Calculated properties

Calculations on the (111) surface of cubic SrF2 in Fm-3m (6.8 Å film) with GGA-PBE yield a surface energy of 0.3 J/m2. Measurements on it find a surface energy of 0.356 J/m² (single crystal, (111) face, cleavage). With GGA-PBEsol, we obtain for a (110)-oriented surface of ThCoGa4 intermetallic in Cmcm (t_film = 8.0 Å) a surface energy of 1.5 J/m2. Calculations on the (11-20) Sr2NI surface in R-3m (t_film = 5.9 Å) with CHGNet 0.3.0 (machine-learned potential) yield a surface energy of 0.4 J/m2. Calculations on the (100) t-ZrO2 surface (t_film = 7.2 Å) with optB88-vdW yield a surface energy of 1.4 J/m2. Experimentally, ZrO2 (tetragonal, P42/nmc) has a mean surface energy of 0.9 J/m² (nanostructure, surface enthalpy, nanocrystalline samples, area from XRD crystallite size, oxide melt solution calorimetry). Calculations on the (0001) surface of Mo3InTe3 in P63/m (6.8 Å film) with DFT-LDA (remark: doubtful: it includes the strain energy of another functional's geometry) yield a surface energy of 1.0 J/m2. With GGA-PBEsol, we obtain for the (110) surface of chalcopyrite CdSnAs2 in I-42d (8.6 Å film) a surface energy of 0.5 J/m2. With GGA-PBE, we obtain for the (110) ordered PtGe0.5Si0.5 surface in P4mm (t_film = 4.9 Å) (remark: doubtful: it includes the strain energy of another functional's geometry) a surface energy of 0.5 J/m2. Calculations on the (110) TiSiGe surface in F222 (t_film = 4.2 Å) with GGA-PBEsol yield a surface energy of 1.9 J/m2. With r²SCAN, we obtain for a (110)-oriented surface of VPtNi intermetallic in Pmmm (t_film = 8.5 Å) (remark: doubtful: it includes the strain energy of another functional's geometry) a surface energy of 2.3 J/m2. With GGA-PBEsol, we obtain for the (11-20) surface of RhCo in R-3m (9.1 Å film) a surface energy of 2.6 J/m2. With GGA-PBEsol, we obtain for the (11-20) Ni2AsBi surface in P-6m2 (t_film = 5.7 Å) a surface energy of 1.0 J/m2. With SevenNet-l3i5 (machine-learned potential), we obtain for the (010) Zn2Li3SbO6 surface in C2/m (t_film = 13.7 Å) a surface energy of 0.9 J/m2. With GGA-PBEsol, we obtain for the (001) MnP-type PdGe surface (t_film = 12.4 Å) a surface energy of 1.4 J/m2. With DFT-LDA, we obtain for a (111)-oriented surface of thallium tungsten chloride Tl2WCl6 in Fm-3m (t_film = 5.8 Å) (remark: doubtful: it includes the strain energy of another functional's geometry) a surface energy of 0.1 J/m2. With PET-OMAD-S+D3(BJ) (machine-learned potential), we obtain for the (11-20) surface of InGaAlN3 in P3m1 (9.8 Å film) a surface energy of 2.0 J/m2. With PET-MAD-S 1.6 (machine-learned potential), we obtain for the (010) Au2K2GeSe4 surface in Fddd (t_film = 10.5 Å) a surface energy of 0.2 J/m2.